Computed values

We ran rMS-RPBEl on monoclinic Hf3IrCoSi4 (space group Cm, monoclinic) (remark: doubtful: it includes the strain energy of another functional's geometry) and found that its formation energy per atom is -0.73 eV per atom. We ran PET-OMat-S (machine-learned potential) on tetragonal Ga2NbTi2 (space group P4/mbm, tetragonal) and found that its formation energy per atom is -0.39 eV per atom. We ran WC on rhombohedral BiGaSe2 (space group R-3m, rhombohedral) (remark: doubtful: it includes the strain energy of another functional's geometry) and found that its formation energy per atom is -0.34 eV per atom. We ran BEEF-vdW on orthorhombic Cu3Ta (space group Pmmn, orthorhombic) and found that its formation energy per atom is 0.14 eV per atom. When rhombohedral Zn2Pb3S4Se (space group R3m, rhombohedral) is calculated with DFT-PBEsol, the formation energy per atom is -0.47 eV per atom. We ran MS-PBEl on cubic Zn5Sr (space group F-43m, cubic) and found that its formation energy per atom is -0.02 eV per atom. When CoTiRhSe4 (space group Cm) is calculated with PET-OMat-S (machine-learned potential), the formation energy per atom is -0.63 eV per atom. When orthorhombic B4N3As (space group Amm2, orthorhombic) is calculated with SCAN (remark: doubtful: it includes the strain energy of another functional's geometry), the formation energy per atom is -0.33 eV per atom. When SnSb3 (space group I4/mmm) is calculated with DFT (r2SCAN), the formation energy per atom is 0.04 eV per atom. When trigonal Bi2SbTe3 (space group P-3m1, trigonal) is calculated with r²SCAN+D3(BJ), the formation energy per atom is -0.21 eV per atom. When monoclinic Li2Se2BiPS2 (space group Pm, monoclinic) is calculated with WC (remark: doubtful: it includes the strain energy of another functional's geometry), the formation energy per atom is -0.67 eV per atom. When trigonal Ag2NaRbTe2 (space group P-3m1, trigonal) is calculated with DFT-PBEsol, the formation energy per atom is -0.55 eV per atom. We ran DFT (r2SCAN) on ZnAu2Ga (space group P63/mmc) and found that its formation energy per atom is -0.14 eV per atom. When cubic IrNbSr2O6 (space group Fm-3m, cubic) is calculated with SevenNet-l3i5 (machine-learned potential), the formation energy per atom is -2.28 eV per atom. When tetragonal Bi2ScHf3 (space group P-4m2, tetragonal) is calculated with DFT-PBEsol, the formation energy per atom is -0.15 eV per atom. We ran SCAN on rhombohedral SnBi2CaO6 (space group R3, rhombohedral) (remark: doubtful: it includes the strain energy of another functional's geometry) and found that its formation energy per atom is -1.83 eV per atom.